Calculated properties

crystal  symmetry  method  net magnetization [μ_B/atom]  observed
orthorhombic CsHgScF$_6$  Pmmm, orthorhombic  r2SCAN+rVV10  0.00  -
tetragonal TlSe  I4/mcm, tetragonal  DFT-HSE06  0.00  -
monoclinic ordered GeSe$_{0.5}$S$_{1.5}$  C2, monoclinic  r2SCANh  0.00  -
tetragonal Si(O$_2$)$_2$  I4$_1$/amd, tetragonal  DFT-r2SCAN  0.00  -
trigonal GaSi$_4$P  P3m1, trigonal  r2SCAN+rVV10  0.00  -
NaCuCoS2  P3m1  DFT-r2SCAN  0.00  -
Ruddlesden-Popper Ba2SnO4  I4/mmm  DFT-HSE06  0.00  -
NaCu3Mn4O12  Im-3  DFT-r2SCAN  0.50  -
KFe2AuTe4  P2, No. 3  r2SCAN+rVV10  0.00  -
orthorhombic Na$_2$Sr$_3$Si$_5$  Cmcm, orthorhombic  DFT-PBE  0.00  -
CsNbBr3  P-6m2  r2SCAN+rVV10  0.00  -
rhombohedral Cs$_2$NaI  R$\bar{3}$m, rhombohedral  DFT-PBE  0.00  -
Ni2K3RbC4  #164  r2SCAN+rVV10  0.00  -
ReB2-type MnB$_2$  -  DFT-r2SCAN  0.00  MnB2 (AlB2 type, P6/mmm): saturation moment per atom 0.0633 μB
orthorhombic K$_2$LaBr$_5$  Pnma, orthorhombic  r2SCAN+rVV10  0.00  -
cubic Hf$_2$OsZn  Fm$\bar{3}$m, cubic  DFT-r2SCAN  0.00  -
monoclinic ZrF$_4$  P2$_1$/c, monoclinic  DFT-r2SCAN  0.00  -
rhombohedral TlBiSe$_2$  R$\bar{3}$m, rhombohedral  DFT-r2SCAN  0.00  -
Pt3Ga  P63/mmc  DFT-r2SCAN  0.00  -
tetragonal OsInGa$_2$  P$\bar{4}$2$_1$m, tetragonal  DFT-r2SCAN  0.00  -
cubic Rb$_3$VSe$_4$  I$\bar{4}$3m, cubic  DFT-PBE  0.00  -
orthorhombic CoMnS$_2$  Pna2$_1$, orthorhombic  r2SCAN+rVV10  0.50  -
orthorhombic CsKHgCl$_4$  Ama2, orthorhombic  r2SCAN+rVV10  0.00  -
monoclinic SrMn$_2$O$_4$  P2$_1$/m, monoclinic  r2SCAN+rVV10  0.00  -